First-principles data

ZrPd₂Au (I4/mmm), species: H2O / r²SCAN / energy release (−ΔE) on reactive uptake of H₂O 2.07 eV per molecule / first-step gravimetric H₂O capacity 1.2 %
GdCu₂Sn₂ (P4/nmm), (001) surface / RPBE / final-state energy E_FS for CH₄ dissociation (adjacent fragments, RPBE) 1.23 eV
tetragonal Ruddlesden-Popper Sr₃Hf₂O₇ / HSE / calculated smallest direct band-gap energy E_g,dir 5.48 eV
Si(SO₄)₂ (P3̄) / r2SCAN+D4 / total magnetic moment per atom 0.00 Bohr magnetons per atom
ilmenite-type potassium metaantimonate / r²SCAN / hydrogenic donor binding energy 181.31 meV / a_B* of a hydrogen-like donor 6.0 Å / ε_static (point-charge screening) 7.0
Th₂Ge (I4/mcm), (211) surface / r²SCAN / E_vac − E_F 3.44 eV
GaInSb2 at −2% strain / VASP (mBJ) / log₁₀ of the direct e-e-h Auger–Meitner coefficient C_n -26.62 cm⁶/s / log10 of the direct hole Auger coefficient C_p -25.94 cm⁶/s / energy of the lowest X or L valley above the Γ valley 0.247 eV
YScPd2 (Fm-3m) / r2SCAN+rVV10 / mass density 7.40 g/cm3 / E_coh per atom 5.22 eV atom⁻¹ / DOS(E_F) 0.586 per eV per atom
Hf₂IrGa₈ (P4/mmm) / r²SCAN / total magnetic moment per atom 0.00 Bohr magnetons per atom
Ni₂TaAl (Fm3̄m) / r²SCAN / average volume per atom 13.1 Å3/atom
ThOI₂ (R3m) / optB86b-vdW / average volume per atom 28.7 Å3/atom
WS₂:Ta (N_Ta = 10^18.7 cm⁻³, T_growth = 700 °C, anion share = 0.1) / HSE06 with charged-cell correction / E_A − E_V 0.189 eV
SrSiO3 (Pm-3m) / r2SCAN+rVV10 / mass density 5.59 g/cm3 / formation energy with respect to competing phases 225 meV atom⁻¹ / E_coh per atom 6.15 eV atom⁻¹ [measured: SrSiO3 (hexagonal SrSiO3): density = 3.65 g/cm³ (single crystal)]
10 µm wurtzite SiC layer with a doping concentration of 2×10¹⁶ cm⁻³ / Quantum ESPRESSO (PBE) (remark: an upper limit) / base-10 logarithm of the tunnel current density at breakdown -20 A/cm²
BaNiC (Pnma) / r²SCAN / total magnetic moment per atom 0.00 Bohr magnetons per atom
B2 YCd (Pm3̄m) / GGA-PBE / formation enthalpy -0.36 eV atom⁻¹
TlAsO₃ (R3̄) / vdW-DF3-opt2 / formation enthalpy -1.24 eV atom⁻¹
WSe₂:Nb (N_Nb = 10^20.7 cm⁻³, T_growth = 1100 °C, anion share = 0.6) / our DFT code (r2SCAN) (remark: an upper limit) / log₁₀ of the charge carried by compensating defects in e per cm³ 12
FeOCl (iron oxychloride) (Pmmn) / r2SCAN+U+rVV10 / calculated band gap 2.14 eV [measured: band gap = 1.9 eV]
LiTiPtAl (F4̄3m), (111) surface / r2SCAN+rVV10 (remark: may be polar) / surface energy γ 1.95 J/m2
BaO (barium oxide) (P6₃/mmc) / r²SCAN / average volume per atom 20.9 Å3/atom
Ca₂LaSbO₆ (P2₁/c) / r²SCAN / mass density 5.18 g/cm3 / formation energy with respect to competing phases 64 meV atom⁻¹ / E_coh per atom 5.62 eV atom⁻¹
Li₂Ba₂Ge₃ (Cmcm), (010) surface / GGA-PBE / surface energy γ 0.49 J/m2
W3ReSiP5 (Cm) / r²SCAN / mass density 10.08 g/cm3 / E_coh per atom 5.64 eV atom⁻¹ / DOS(E_F) 0.363 per eV per atom